Calculations on GeS2(100) surface (I213) with r²SCAN+rVV10 yield a γ_surf of 0.38 J/m^2.

With r2SCAN, we obtain for Li3Ga2N3(01-12) surface (P3m1) a γ_surf of 1.13 J/m^2.

Calculations on anti-CdI2-type Ti2O(01-12) surface (P-3m1) with PBEsol yield a γ_surf of 2.02 J/m^2.

Calculations on Zr3Ni(010) surface (Pnma) (no spin) with r2SCAN yield a γ_surf of 1.98 J/m^2.

With r²SCAN+rVV10, we obtain for ordered BeTe0.25Se0.75(11-20) surface (R3m) a γ_surf of 0.58 J/m^2.

Calculations on the (001) surface of Ba5Bi2S2 (Cmc21) with r²SCAN+rVV10 (remark: may be polar) yield a γ_surf of 0.54 J/m^2.

Calculations on ReMnB4(011) surface (Pmma) with r2SCAN yield a γ_surf of 3.06 J/m^2.

Calculations on the (010) surface of NbPt2 (Immm) with r2SCAN yield a γ_surf of 2.39 J/m^2.

Calculations on the (21-31) surface of Hf3Ta2Si3N (P63/mcm) with r2SCAN yield a γ_surf of 2.52 J/m^2.

With r2SCAN, we obtain for LiVSiO4(101) surface (Pnma) a γ_surf of 1.22 J/m^2.

With r2SCAN, we obtain for ScInAl2O6(001) surface (P21/m) a γ_surf of 1.78 J/m^2.

With r2SCAN, we obtain for AgAl4(10-14) surface (R-3m) a γ_surf of 0.98 J/m^2.

Calculations on the (110) surface of TiTe4 (P4/mcc) with r²SCAN+rVV10 yield a γ_surf of 0.30 J/m^2.

Calculations on La2AlIrO6(011) surface (P21/c) with r2SCAN yield a γ_surf of 1.76 J/m^2.

Calculations on the (110) surface of La2Sb (I4/mmm) with r²SCAN+rVV10 yield a γ_surf of 0.89 J/m^2.

Calculations on the (20-21) surface of Sr2Y3Pd9P7 (P-6) with r²SCAN+rVV10 yield a γ_surf of 1.40 J/m^2.

With r2SCAN, we obtain for Hf2W3Ru(02-21) surface (R-3m) a γ_surf of 2.99 J/m^2.

Calculations on YCu2ScS4(111) surface (Pm) with r2SCAN (remark: may be polar) yield a γ_surf of 0.56 J/m^2.

Calculations on Cu11Au7Si2(011) surface (P1) with r2SCAN yield a γ_surf of 1.24 J/m^2.

Calculations on the (01-11) surface of Li13InNb14O28 (P3) with r2SCAN (remark: may be polar) yield a γ_surf of 1.43 J/m^2.

Calculations on TiV2C3(131) surface (C2/m) with r2SCAN yield a γ_surf of 1.47 J/m^2.

Calculations on HfSiAs(102) surface (Pnma) with r2SCAN yield a γ_surf of 1.36 J/m^2.

Calculations on C15 NaAu2(331) surface with r2SCAN yield a γ_surf of 0.79 J/m^2.

With r2SCAN, we obtain for CrNb4S4(110) surface (I4/m) a γ_surf of 0.82 J/m^2.